* Sr2Pt4PdGa3 (P-4m2), neutral Sr vacancy, 30-atom cell, from the pure elements: PET-OMat-S (machine-learned potential) defect formation energy 3.37 eV
* Pd2TeSe6 (P-31m), (0001) face, t_film = 19.4 Å: DFT-PBEsol average DOS within approximately ±0.2 eV of the Fermi level 0.405 states/eV per atom
* FeCrSi (F-43m), (110) face, t_film = 9.4 Å: DFT (LDA) (remark: doubtful: it includes the strain energy of another functional's geometry) surface formation energy 3.16 J m⁻²
* Al3ZnPd4La2 (C222), V_La[0], 30-site supercell: DFT (r2SCAN) average DOS within approximately ±0.4 eV of the Fermi level 0.606 states/eV per atom
* Pd2Pt8Rh (C2/m), (001) face, t_film = 5.9 Å: r2SCAN+D3(BJ)-ATM average DOS within approximately ±0.2 eV of the Fermi level 1.502 states/eV per atom
* BaTiAs2O8 (C2/m), neutral As vacancy, 36-atom cell: DFT (r2SCAN) average outward displacement of the defect's nearest neighbors -0.436 Å, largest host-atom relaxation distance 1.820 Å
* HgGeSe (Pmn2_1), (110) face, t_film = 13.3 Å: HSE12 computed band gap 0.53 eV
* Al8Rh2Fe (Immm): DFT-PBEsol (remark: not the ground state) average DOS within approximately ±0.4 eV of the Fermi level 0.286 states/eV per atom, spin polarization around the Fermi energy 7.11 %, polycrystalline shear modulus in the Voigt-Reuss-Hill approximation 74.67 GPa, modulus of elasticity (Hill average) 189.9 GPa, largest single-site spin moment (m_max) 0.997 Bohr magnetons, Poisson's ratio νH in the Hill approximation 0.272
* RuMnCrSb (F-43m): PBEsol+DMFT maximum long-time d-shell magnetic moment in the paramagnetic phase 3.146 Bohr magnetons, max. instantaneous d moment 3.385 Bohr magnetons
* Zn2IrY8 (C2/m), (100) face, t_film = 8.4 Å: DFT (r2SCAN) work function φ 3.17 eV
* Zr2N2O (C2/m), (010) face, t_film = 8.5 Å: DFT (r2SCAN) EA 2.93 eV
* Ga4In2N5As (P3), Ga_i[0], 36-atom cell, chemical potentials of the pure elements: r2SCAN+D3(BJ) defect formation energy 5.96 eV